Computed values

wurtzite GaN [P63mc], Be on Ga's site next to Zn on Ga's site, net spin 1 μB at charge -1 and 0 μB at charge -2; HISS (remark: the pair isn't bound at some charges; this method missed its lab check); transition level above valence band (-1/-2) 1.44 eV; transition level below conduction band (-1/-2) 2.62 eV
HfO2 [Pca2_1], Mg_Hf-Mg_Hf associate, charge -1, spin 1/2, about C1 symmetry, nucleus: Hf with 7 O at 2.04 to 2.50 Å, 3.25 Å from the atom with the most spin; DD-PBE0 on HSE06 geometries (remark: this charge is never the stable one; the electron may be partly the host's own; the isotropic part lacks core polarization); isotropic ¹⁷⁷Hf hyperfine coupling a 0.11 MHz; axial ¹⁷⁷Hf hyperfine coupling b (A∥ = a + 2b) 2.21 MHz
Cu [Fm-3m], germanium impurity atom on the (111) facet, unreconstructed (557) slab with close-packed, square-faceted steps and 12.4 Å terraces, Ge incorporated into the step edge on Cu lattice sites at 7.6 Å intervals; GGA-PBEsol (remark: converged only to about 0.04 eV); change in the work function from the clean surface's 0.09 eV
reaction of CrO2Cl2 with SiH2Cl2 to form CrO2(SiHCl2)Cl and HCl in the gas phase; ωB97X-D3(BJ) (remark: a species has a lower, rearranged form); reaction entropy at 298 K and 1 bar -7.0 J/(mol K); zero-point contribution to the reaction enthalpy -7.0 kJ/mol
HfZrO4 [Pc], N_O-Sc_Hf associate, polar orthorhombic phase, Hf and Zr in alternate (001) planes, charge +1, spin 1/2, on the O site with 2 Hf and 1 Zr at a mean 2.11 Å, about C1 symmetry, nucleus: Zr with 6 O at 2.04 to 2.24 Å and 1 N at 2.21 Å, 2.21 Å from the atom with the most spin; HSE06 hybrid DFT (remark: the isotropic part is numerically unsure by about 3 MHz; the isotropic part lacks core polarization); isotropic ⁹¹Zr hyperfine coupling a 8.01 MHz
an adlayer of atomic Ni on Al-terminated NiAl(100), 1.0 nm² cell; RPBE//rev-vdW-DF2 (remark: not checked against measurements); mean formation energy per adsorbate (1.0 per nm², against Ni(s)) -0.38 eV; mean formation energy per adsorbate (10.0 per nm², against Ni(s)) -0.41 eV; mean formation energy per adsorbate (12.1 per nm², against Ni(s)) -0.40 eV; mean formation energy per adsorbate (23.1 per nm², against Ni(s)) -0.09 eV
unpassivated germanium (100) in the p(2×2) tilted-dimer structure, C atom (bonded to H and 2 C; C-C 1.38 to 1.48 Å) of intact adsorbed Pt(MeCp)Me3, at a coverage of 0.78/nm²; HSE06 ΔSCF on r2SCAN+rVV10 geometries (remark: its lab check passed, but had no case like this; partly dissociated, with a bond stretched by over 18%; at best metastable, as a reacted form is lower; less sure, as electrons probably drifted into a level that the hole pulls down); core-level C 1s binding energy (from the vacuum level of the adsorbate-free surface, calibrated to one measured line) 289.27 eV
TaN [P-6m2], vanadium at the Ta position; PBEsol on r2SCAN geometries (remark: not checked against measurements); solution energy (against bulk V and bulk Ta) 0.24 eV
amorphous ternary oxide containing indium and zinc in a mole ratio of 1 to 3, O atom (neighbours Zn at 1.97 Å (which has 4 O), Zn at 2.00 Å (4 O), Zn at 2.03 Å (4 O), Zn at 2.15 Å (4 O); 2.53 Å from the defect) at an O vacancy (charge +2; the missing O was bonded to 4 Zn; nearest metals Zn at 2.2 Å, Zn at 2.4 Å, Zn at 2.5 Å, Zn at 2.8 Å and Zn at 3.5 Å), 1 eV smearing, energy calibration from the experimental ZnO peak position; LAK with a full core hole on r2SCAN geometries (remark: such values missed their lab check; a learned potential made the glass); onset of the O K-edge absorption (where the cross-section reaches 0.25 Mb) 531.39 eV; centroid of the O K-edge absorption (over 528 to 548 eV) 538.29 eV; peak energy of the O K-edge absorption (1st of 4 peaks) 532.4 eV; peak energy of the O K-edge absorption (2nd of 4 peaks) 534.8 eV; peak energy of the O K-edge absorption (3rd of 4 peaks) 538.5 eV; peak energy of the O K-edge absorption (4th of 4 peaks) 543.2 eV
Sn at the (20-21)[1-210] symmetric tilt grain boundary in hcp Ru, 1.39 solute atoms per nm²; r2SCAN meta-GGA (remark: this method missed its lab check); segregation energy from its most stable site in bulk Ru (negative if bound) (most stable site) -1.01 eV
diamond cubic Si, S_Si-Se_Si associate, lowest-energy structure taken separately for each charge; DD-r2SCAN; lowest principal value of the elastic dipole (positive if it expands the crystal) (charge +2, Fermi level at the valence band top) -2.1 eV; middle principal value of the elastic dipole (positive if it expands the crystal) (charge +2, Fermi level at the valence band top) -2.1 eV; highest principal value of the elastic dipole (positive if it expands the crystal) (charge +2, Fermi level at the valence band top) 15.9 eV
LaF3(0001) slab, ligand transfer F* + Al(CH3)3 → CH3* + AlF(CH3)2, which hands CH3 to a top La atom (originally bonded to 9 F; already with 2 CH3 in place of as many F), periodic surface cell, 1.33 nm² in area; r2SCAN+rVV10 (remark: not checked against measurements; the ligand ends on another atom); reaction energy (from the separated reactants to the separated products) 0.86 eV; desorption energy of the gaseous product 1.18 eV
gas-phase dissociative electron attachment e⁻ + Ti(OMe)4(OMe2) → Ti(OMe)3(OMe2)⁻ (as loosely held pieces) + OCH3; r2SCAN-D4//ωB97X-D3(BJ) (remark: not checked against measurements); thermochemical threshold energy at 0 K 4.22 eV
low-cristobalite SiO2(101) carrying 4.9 single silanol (≡Si–OH) sites per nm², etch step (*O)SiF3 + HF(g) + NH3(g) → *OH + NH3(g) + SiF4(g) (HF breaking the last Si-O back bond, with NH3 as the proton's relay), simulation box with 1.63 nm² in-plane area; RPBE//r2SCAN+rVV10 (remark: not checked against measurements; a proton is already shared or passed in the adsorbed state); co-adsorption energy of both molecules before reaction (negative if bound) -0.96 eV
amorphous In-Ga oxide (In:Ga = 1:2), Ga atom (bonded to 4 O; 3.40 Å from the defect) at interstitial H (charge -1; as H on metal; nearest metals Ga at 1.7 Å, In at 2.1 Å, Ga at 2.5 Å, Ga at 3.1 Å and Ga at 3.4 Å); r2SCAN meta-GGA (remark: not checked against measurements; a learned potential made the glass; usually not the lowest form at this charge; without the cell's charged background, about 0.2 eV higher per unit of positive charge; with the core hole its sign may differ); initial-state Ga 1s binding-energy shift (relative to its element's mean in the defect-free film) -0.12 eV; initial-state Ga 1s binding-energy shift (relative to the same atom without the defect) -0.22 eV
layered hexagonal (held flat) AlN with Mg on 16.7% of the cation sites and Si on 16.7% of the cation sites, clamped to the wurtzite phase's (0001) plane at -3% biaxial strain, one quasi-random Al32Mg8Si8N48 cell; r2SCAN+rVV10 (remark: not checked against measurements); energy relative to the wurtzite film 646.0 meV per formula unit
alpha-quartz GeO2 [P3121], Zr migration by the interstitial mechanism, path: the lowest for long-range travel along one line, charge +2; GGA-PBEsol (remark: not checked against measurements); lowest principal value of the saddle's elastic dipole less the ground state's orientation average (positive if it expands the crystal) -4.9 eV; middle principal value of the saddle's elastic dipole less the ground state's orientation average (positive if it expands the crystal) 1.0 eV; highest principal value of the saddle's elastic dipole less the ground state's orientation average (positive if it expands the crystal) 5.5 eV
bare monoclinic ZrO2(001), ordered monolayer of the alcohol C18H38O (R-OH → RO* + H*, R = octadecyl, H* on a surface anion), 3.73 molecules per nm², 1 per cell; rev-vdW-DF2 (remark: this kind of calculation missed its lab check; such tilts were far too large); tilt of the tails from the surface normal 50 degrees
GaSb [F-43m], in shear on (111) along [-1-12], other stresses relaxed; RPBE; true shear stress (at 1.4% shear strain) 0.34 GPa; true shear stress (at 3.5% shear strain) 0.86 GPa; true shear stress (at 7% shear strain) 1.76 GPa; true shear stress (at 10.5% shear strain) 2.68 GPa; true shear stress (at 14% shear strain) 3.50 GPa; true shear stress (at 17.5% shear strain) 4.22 GPa
β-Si3N4(0001) functionalized with NH2 at 6.0/nm² and NH at 6.0/nm², band of the twist of NH2 bonded to Hf and Si (mixed with the wag of NH2 bonded to Hf and Si; 2 modes per cell) at the reacting site before the step N-H* + N-HfCl3* → (N)2HfCl2* + HCl (earlier: HfCl4 binds at N-H and loses Cl as HCl), computational cell 1.5 nm² in area; r2SCAN+rVV10 (remark: such values missed their lab check in r2SCAN+rVV10); harmonic wavenumber of the band's lowest mode 963 cm-1; harmonic wavenumber of the band's highest mode 978 cm-1
a single Ti adatom at a close-packed step of W(110); RPBE (remark: the same calculation in r2SCAN+rVV10 missed its lab check on barriers); hopping barrier on the upper terrace 0.491 eV; hopping barrier along the step's foot 0.558 eV; barrier for descending the step by a hop, from its upper edge 1.436 eV; Ehrlich-Schwoebel barrier by a hop (descent saddle less terrace saddle) 1.315 eV; barrier for descending the step by exchange, from its upper edge 1.583 eV; Ehrlich-Schwoebel barrier by exchange (descent saddle less terrace saddle) 1.462 eV
amorphous ternary oxide containing indium and gallium in a mole ratio of 2 to 1, O atom (bonded to 1 In and 2 Ga; 2.60 Å from the defect) at interstitial H (charge +1; as a hydroxyl; nearest metals Ga at 2.2 Å, Ga at 2.5 Å, In at 2.7 Å, In at 2.8 Å and Ga at 2.8 Å); HSE06 on r2SCAN geometries (remark: such values missed their lab check; a learned potential made the glass); quadrupole coupling C_Q of ¹⁷O -4.41 MHz
o-HfO2 (Pca2_1) anion-doped with S on 1.56% of the anion sublattice, zero stress, Hf32O63S supercell, homogeneous polarization switching via the tetragonal phase; HSE06 on r2SCAN+rVV10 geometries (remark: the tetragonal structure is no minimum here, so the path may pass by others); calculated band gap (at the transition state) 5.23 eV
the gas-phase dissociative ionization e⁻ + AlMe2(OCH2CF3) → AlMe(OCH2CF3) + CH3⁺ + 2 e⁻; CCSD(T)//ωB97X-D3(BJ) (remark: not checked against measurements); thermochemical threshold energy at 0 K 13.37 eV